| compound | symmetry | system | experimental value | theory | remark | result |
|---|---|---|---|---|---|---|
| CoZrO₃ | R-3 | - | - | MACE-MPA-0 (machine-learned potential) | - | lowest q = 0 optical phonon frequency ν_opt (minus sign if imaginary) 132.2 cm⁻¹ |
| Sc₄FePd | P4/mmm | - | - | PET-OMat-S (machine-learned potential) | - | lowest q = 0 optical phonon frequency ν_opt (minus sign if imaginary) 64.77 cm⁻¹ |
| Te₂O₂SeS | Pm | - | - | SevenNet-l3i5+D3(BJ) (machine-learned potential) | doubtful: it relaxed to a cell whose proportions differ from the given one's by over 8% | lowest q = 0 optical phonon frequency ν_opt (minus sign if imaginary) 27.18 cm⁻¹ |
| MnCoHfSi2 | I-4m2 | - | - | PBEsol | - | lowest q = 0 optical phonon frequency ν_opt (minus sign if imaginary) 119.6 cm⁻¹ |
| PoCl2 | Fm-3m | - | - | PET-MAD-S 1.6 (machine-learned potential) | - | lowest q = 0 optical phonon frequency ν_opt (minus sign if imaginary) -132.5 cm⁻¹ |
| potassium azide | R-3m | - | KN3 (I4/mcm): electronic permittivity = 2.3, size of the birefringence = 0.14 (at 589 nm, approximate value) | PBEsol | - | lowest q = 0 optical phonon frequency ν_opt (minus sign if imaginary) 128.4 cm⁻¹; ⟨ε_∞⟩ 2.232; directionally averaged long-wavelength refractive index 1.494; signed birefringence (n_ε − n_ω) 0.384 |
| Zr₃CrIn₂C₂ | P3m1 | - | - | PBEsol | - | lowest q = 0 optical phonon frequency ν_opt (minus sign if imaginary) 64.98 cm⁻¹ |
| Pd₂Si₃Ge | Pn-3m | - | - | MACE-MPA-0 (machine-learned potential) | - | lowest q = 0 optical phonon frequency ν_opt (minus sign if imaginary) -59.02 cm⁻¹ |
| Ti₂ReIr₂CoAl₂ | P-4m2 | - | - | PBEsol | - | lowest q = 0 optical phonon frequency ν_opt (minus sign if imaginary) 121.0 cm⁻¹ |
| LaPd₂Al₂ | P4/nmm | +1.5% biaxial strain in the (001) plane | - | r2SCAN | - | lowest q = 0 optical phonon frequency ν_opt (minus sign if imaginary) 42.81 cm⁻¹ |
| Ti₅W₄ | I4/mmm | - | - | PET-OMAD-S (machine-learned potential) | - | lowest q = 0 optical phonon frequency ν_opt (minus sign if imaginary) 76.59 cm⁻¹ |
| Sc₃Cu₂Li | P4/mmm | - | - | PET-OMAD-S (machine-learned potential) | - | lowest q = 0 optical phonon frequency ν_opt (minus sign if imaginary) 85.13 cm⁻¹ |
| Cu₂AlGaSSe₃ | P1 | - | - | PET-MAD-S 1.6 (machine-learned potential) | - | lowest q = 0 optical phonon frequency ν_opt (minus sign if imaginary) 60.28 cm⁻¹ |
| W3CAs | Cmcm | - | - | PBEsol | - | lowest q = 0 optical phonon frequency ν_opt (minus sign if imaginary) 49.58 cm⁻¹ |
| Mn2Ni4SiGe | P4/mmm | - | - | SevenNet-0 (machine-learned potential) | - | lowest q = 0 optical phonon frequency ν_opt (minus sign if imaginary) 105.1 cm⁻¹ |
| La3ScBiSb3 | Amm2 | - | - | PET-OMat-S (machine-learned potential) | - | lowest q = 0 optical phonon frequency ν_opt (minus sign if imaginary) 49.46 cm⁻¹ |
| KH2PO3S | Cm | +3% biaxial strain in the (001) plane | - | PBEsol | - | lowest q = 0 optical phonon frequency ν_opt (minus sign if imaginary) 68.04 cm⁻¹; ⟨ε_∞⟩ 2.730; directionally averaged long-wavelength refractive index 1.652 |
| GaSeS | P-1 | - | - | PET-MAD-S 1.6+D3(BJ) (machine-learned potential) | - | lowest q = 0 optical phonon frequency ν_opt (minus sign if imaginary) 37.71 cm⁻¹ |
| Sc₅HfMn₄ | P4/mmm | - | - | PBEsol | - | lowest q = 0 optical phonon frequency ν_opt (minus sign if imaginary) 50.91 cm⁻¹ |
| Hg₂PoTe | P4/mmm | +1% uniaxial strain along [110] | - | HSE06 | - | lowest q = 0 optical phonon frequency ν_opt (minus sign if imaginary) 18.21 cm⁻¹ |
| In₃Ga₂P₂Bi₃ | R3m | - | - | PET-OMat-S (machine-learned potential) | - | lowest q = 0 optical phonon frequency ν_opt (minus sign if imaginary) 19.78 cm⁻¹ |
| Ta3Mo2CN4 | P3m1 | - | - | PET-OMat-S (machine-learned potential) | - | lowest q = 0 optical phonon frequency ν_opt (minus sign if imaginary) 77.59 cm⁻¹ |
| Be₃HgS₄ | P-43m | - | - | PBEsol | - | lowest q = 0 optical phonon frequency ν_opt (minus sign if imaginary) 86.22 cm⁻¹ |
| Rb₄PtAs₂ | R-3m | - | - | PET-OMat-S (machine-learned potential) | - | lowest q = 0 optical phonon frequency ν_opt (minus sign if imaginary) 36.75 cm⁻¹ |
| In₃BAs₂Sb₂ | Pmm2 | - | - | PET-MAD-S 1.6 (machine-learned potential) | - | lowest q = 0 optical phonon frequency ν_opt (minus sign if imaginary) 33.92 cm⁻¹ |
| BeMg₂Se₂Te | P3m1 | - | - | PBEsol | - | lowest q = 0 optical phonon frequency ν_opt (minus sign if imaginary) 40.43 cm⁻¹; ⟨ε_∞⟩ 5.566; directionally averaged long-wavelength refractive index 2.359; signed birefringence (n_ε − n_ω) -0.034 |
| Au₂Cu₃ | R-3m | - | - | EAM (force field) | - | lowest q = 0 optical phonon frequency ν_opt (minus sign if imaginary) 35.73 cm⁻¹ |
| CdGaBiSe | R3m | - | - | vdW-DF2 | - | lowest q = 0 optical phonon frequency ν_opt (minus sign if imaginary) 29.72 cm⁻¹ |
| lithium indium oxide | R-3m | - | - | PBEsol | - | lowest q = 0 optical phonon frequency ν_opt (minus sign if imaginary) -121.1 cm⁻¹; ⟨ε_∞⟩ 3.731; directionally averaged long-wavelength refractive index 1.931 |
| ZrNiSi2 | Pmn21 | - | - | PBEsol | - | lowest q = 0 optical phonon frequency ν_opt (minus sign if imaginary) 104.9 cm⁻¹ |
| NiCu₂Al₄ | Cmmm | - | - | MACE-MPA-0 (machine-learned potential) | - | lowest q = 0 optical phonon frequency ν_opt (minus sign if imaginary) 96.16 cm⁻¹ |
| C₄H₄O₂ | P-1 | - | - | rVV10 | - | lowest q = 0 optical phonon frequency ν_opt (minus sign if imaginary) 68.23 cm⁻¹ |